Computed values

Crystal  Method  Remark  Thermochemical threshold at 0 K [eV]
gas-phase dissociative electron attachment e⁻ + SiH3(OtBu) → SiH3 + OtBu⁻  ωB97M-V//ωB97X-D3(BJ)  not checked against measurements  2.98
the gas-phase dissociative ionization e⁻ + V(O)H2 → V(O)H⁺ + H + 2 e⁻  CCSD(T)//ωB97X-D3(BJ)  not checked against measurements; some of this molecule's thresholds have a large triples correction  10.58